Simulation summary

Within r²SCAN, neutral Se on the S site (site 4 of 5) in Cd1 S5 Se1 Zn5 [Cm, monoclinic] (36-atom cell) is found to have a mean radial displacement of the defect's first coordination shell (positive outward) of 0.086 Å and a displacement d_max of the most displaced host atom of 0.087 Å. Within SevenNet-0 (machine-learned potential), the (001) face of La2 O1 Sn1 [P4/nmm, tetragonal] (9.2 Å film) is found to have a surface energy γ of 0.5 J/m². A neutral Ba vacancy (site 1 of 2) in Ba3 Fe2 Nb1 O9 [P3̄m1, trigonal] (30-atom cell, from the pure elements) was studied in GGA-PBEsol, where its defect formation enthalpy ΔHf equals 7.4 eV. Au incorporated on the In sublattice in TlSe-type In₀.₅Ga₀.₅Te (25% Au) was studied in HSE, where its theoretical max. energy gap near EF equals 0.232 eV and its theoretical HOMO-LUMO energy gap ΔEHL equals 0.232 eV.